Calculated properties

With HSE06 hybrid DFT, we obtain for a vacant O site complexed with P on the Si site (Va_O–P_Si) in zircon-type hafnium(IV) silicate (charge 0, spin 1/2, about Cs symmetry, nucleus: O with 1 Si at 1.63 Å and 2 Hf at 2.13 to 2.26 Å, 5.68 Å from the atom with the most spin) (remark: this charge is never the stable one) a p-projected spin magnetization within the atom's PAW sphere of 0.003 electrons. With HSE06 hybrid DFT, we obtain for N on the O site complexed with Ba on the Hf site (N_O–Ba_Hf) in baddeleyite-type hafnium(IV) oxide (charge +2, spin 1/2, on the O site with 3 Hf at a mean 2.08 Å, about C1 symmetry, nucleus: O with 3 Hf at 2.06 to 2.10 Å, 2.53 Å from the atom with the most spin) a p-projected spin magnetization within the atom's PAW sphere of 0.020 electrons. With HSE06 hybrid DFT, we obtain for Al on the Si site complexed with Al on the Si site (Al_Si–Al_Si) in sinoite (disilicon dinitride oxide) (charge 0, spin 1, about C1 symmetry, nucleus: N with 1 Si at 1.73 Å and 2 Al at 1.86 to 1.87 Å, with the most spin) a p-projected spin magnetization within the atom's PAW sphere of 0.525 electrons. Calculations on B on Ga's site next to Zn on Ga's site in wurtzite GaN [P63mc] (charge 0, spin 1/2, about C1 symmetry, nucleus: N with 4 Ga at 1.94 to 1.96 Å, 2.98 Å from the atom with the most spin) with HSE06 hybrid DFT yield a p-projected spin magnetization within the atom's PAW sphere of 0.032 electrons. Calculations on Au on the Al site (Au_Al) in α-aluminum(III) oxide (charge -1, spin 1/2, about C1 symmetry, nucleus: O with 3 Al at 1.82 to 1.95 Å and 1 Au at 2.28 Å, 2.28 Å from the atom with the most spin) with HSE06 hybrid DFT yield a p-projected spin magnetization within the atom's PAW sphere of 0.081 electrons. Calculations on W on the Hf site complexed with Al on the Hf site (W_Hf–Al_Hf) in ordered Hf0.5Zr0.5O2 [Pc] (polar orthorhombic phase, Hf and Zr in alternate (001) planes, charge -1, spin 1, about C1 symmetry, nucleus: O with 1 W at 2.06 Å, 1 Hf at 2.13 Å and 1 Zr at 2.14 Å, 2.06 Å from the atom with the most spin) with HSE06 hybrid DFT yield a p-projected spin magnetization within the atom's PAW sphere of 0.017 electrons. With HSE06 hybrid DFT, we obtain for Sc on the Zr site complexed with N on the O site (Sc_Zr–N_O) in monoclinic zirconium(IV) oxide (charge +1, spin 1/2, on the O site with 3 Zr at a mean 2.09 Å, about C1 symmetry, nucleus: O with 3 Zr at 2.06 to 2.13 Å, 2.75 Å from the atom with the most spin) a p-projected spin magnetization within the atom's PAW sphere of 0.021 electrons. With HSE06 hybrid DFT, we obtain for O on N's site next to a vacancy of B in h-BN [P63/mmc] (at the measured lattice, charge 0, spin 1, about C2v symmetry, nucleus: N with 3 B at 1.44 to 1.46 Å, 2.37 Å from the atom with the most spin, mean of 2 alike) a p-projected spin magnetization within the atom's PAW sphere of 0.033 electrons. Calculations on Se on the O site (Se_O) in beta-gallium sesquioxide (charge +3, spin 1/2, on the O site with 3 Ga at a mean 1.91 Å, about C1 symmetry, nucleus: O with 3 Ga at 1.81 to 1.94 Å, 2.98 Å from the atom with the most spin) with HSE06 hybrid DFT (remark: this charge is never the stable one) yield a p-projected spin magnetization within the atom's PAW sphere of 0.027 electrons. Calculations on O on the N site complexed with Ge on the Al site (O_N–Ge_Al) in wurtzite aluminium nitride (charge +1, spin 1/2, about Cs symmetry, nucleus: N with 1 Ge at 1.89 Å and 3 Al at 1.90 to 1.93 Å, 1.89 Å from the atom with the most spin, mean of 2 alike) with HSE06 hybrid DFT (remark: this charge is never the stable one) yield a p-projected spin magnetization within the atom's PAW sphere of 0.053 electrons. Calculations on C on the O site (C_O) in rutile tin(IV) oxide [P42/mnm] (charge +3, spin 1/2, about C1 symmetry, nucleus: O with 3 Sn at 2.04 to 2.06 Å, 2.67 Å from the atom with the most spin) with HSE06 hybrid DFT (remark: this charge is never the stable one; a lower, rearranged state exists) yield a p-projected spin magnetization within the atom's PAW sphere of 0.039 electrons. Calculations on N on O's site next to Y on Zr's site in ZrSiO4 [I41/amd] (charge 0, spin 1, about Cs symmetry, nucleus: O with 1 Si at 1.63 Å and 2 Zr at 2.15 to 2.30 Å, 2.6 Å from the atom with the most spin, mean of 2 alike) with HSE06 hybrid DFT yield a p-projected spin magnetization within the atom's PAW sphere of 0.054 electrons. Calculations on Cr on Ti's site in anatase TiO2 [I41/amd] (charge -1, spin 3/2, about D2d symmetry, nucleus: O with 2 Ti at 1.87 to 1.95 Å and 1 Cr at 1.97 Å, 1.97 Å from the atom with the most spin, mean of 4 alike) with HSE06 hybrid DFT yield a p-projected spin magnetization within the atom's PAW sphere of -0.002 electrons. Calculations on Al on Si's site next to Si on N's site in β-Si3N4 [P63/m] (charge +1, spin 1/2, on the N site with 3 Si at a mean 1.73 Å, about C1 symmetry, nucleus: N with 3 Si at 1.72 to 1.73 Å, 3.09 Å from the atom with the most spin) with HSE06 hybrid DFT (remark: this charge is never the stable one) yield a p-projected spin magnetization within the atom's PAW sphere of 0.027 electrons. With HSE06 hybrid DFT, we obtain for the Cu interstitial complexed with Zr on the Si site (Cu_i–Zr_Si) in α-quartz silicon(IV) oxide (charge +2, spin 1/2, about C1 symmetry, nucleus: O with 2 Si at 1.62 to 1.65 Å, 2.62 Å from the atom with the most spin) a p-projected spin magnetization within the atom's PAW sphere of 0.010 electrons. With HSE06 hybrid DFT, we obtain for Si on the Y site (Si_Y) in C-type yttrium sesquioxide (charge +2, spin 1/2, on the Y site with 6 O at a mean 2.28 Å, about C1 symmetry, nucleus: O with 1 Si at 1.68 Å and 3 Y at 2.48 to 2.78 Å, 2.75 Å from the atom with the most spin) a p-projected spin magnetization within the atom's PAW sphere of 0.049 electrons. With HSE06 hybrid DFT, we obtain for Ga on Mg's site next to a vacancy of Mg in MgO [Fm-3m] (charge 0, spin 1/2, about Cs symmetry, nucleus: O with 6 Mg at 2.08 to 2.14 Å, 2.94 Å from the atom with the most spin, mean of 2 alike) (remark: HSE06, which gave the structure, may spread the hole too far) a p-projected spin magnetization within the atom's PAW sphere of 0.024 electrons. Calculations on Ag on the Ti site (Ag_Ti) in antiferrodistortive strontium titanium trioxide (charge 0, spin 1/2, about C1 symmetry, nucleus: O with 1 Ti at 1.85 Å, 1 Ag at 2.11 Å and 2 Sr at 2.58 to 2.64 Å, 2.11 Å from the atom with the most spin) with HSE06 hybrid DFT (remark: this charge is never the stable one; some of the distortion may be the host's own) yield a p-projected spin magnetization within the atom's PAW sphere of 0.165 electrons. With HSE06 hybrid DFT, we obtain for a substitutional Be dopant complexed with a substitutional Be dopant (Be_C–Be_C) in cubic diamond (carbon) (charge +1, spin 1/2, about Cs symmetry, nucleus: Be with 3 C at 1.80 to 1.86 Å and 1 Be at 1.84 Å, part of the defect, 1.8 Å from the atom with the most spin) a p-projected spin magnetization within the atom's PAW sphere of 0.056 electrons. With HSE06 hybrid DFT, we obtain for a vacant O site complexed with F on the O site (Va_O–F_O) in rutile germanium(IV) oxide [P42/mnm] (charge 0, spin 1/2, about C2v symmetry, nucleus: O with 3 Ge at 1.87 to 1.98 Å, 1.98 Å from the atom with the most spin, mean of 2 alike) a p-projected spin magnetization within the atom's PAW sphere of 0.008 electrons. Calculations on Se on the O site (Se_O) in bixbyite diindium trioxide [Ia-3] (charge +1, spin 1/2, about C1 symmetry, nucleus: O with 4 In at 2.13 to 2.27 Å, 3.19 Å from the atom with the most spin) with HSE06 hybrid DFT (remark: this charge is never the stable one) yield a p-projected spin magnetization within the atom's PAW sphere of 0.045 electrons.